Computed values

La2Zn4InGa3 (space group P-4m2) | r²SCAN | 5d-projected electron count per La site in the occupied bands 2.4 | centre of gravity of the occupied La 5d states with respect to the Fermi energy -2.21 eV | 4f-projected electron count per La site in the occupied bands 0.2 | centre of gravity of the occupied La 4f states with respect to the Fermi energy -1.53 eV | 3d-projected electron count per Zn site in the occupied bands 9.9 | centre of gravity of the occupied Zn 3d states with respect to the Fermi energy -7.55 eV
rhombohedral Sc6RhO12 (space group R-3) | r²SCAN | 3d-projected electron count per Sc site in the occupied bands 1.2 | normalized first moment of the occupied Sc 3d projected density of states about the VBM -2.48 eV | 4d-projected electron count per Rh site in the occupied bands 6.4 | normalized first moment of the occupied Rh 4d projected density of states about the VBM -4.62 eV | 2p-projected electron count per O site in the occupied bands 4.9 | normalized first moment of the occupied O 2p projected density of states about the VBM -2.06 eV
cubic ScMnRuAl (space group F-43m) | r²SCAN | 3d-projected electron count per Sc site in the occupied bands 2.0 | normalized first moment of the occupied Sc 3d projected density of states about the VBM -2.37 eV | 3d-projected electron count per Mn site in the occupied bands 5.6 | normalized first moment of the occupied Mn 3d projected density of states about the VBM -3.55 eV | 4d-projected electron count per Ru site in the occupied bands 7.6 | normalized first moment of the occupied Ru 4d projected density of states about the VBM -2.38 eV
tetragonal Ti2RuZn (space group P4/mmm) | r²SCAN | 3d-projected electron count per Ti site in the occupied bands 3.0 | centre of gravity of the occupied Ti 3d states with respect to the Fermi energy -1.98 eV | 4d-projected electron count per Ru site in the occupied bands 7.4 | centre of gravity of the occupied Ru 4d states with respect to the Fermi energy -2.84 eV | 3d-projected electron count per Zn site in the occupied bands 9.9 | centre of gravity of the occupied Zn 3d states with respect to the Fermi energy -7.43 eV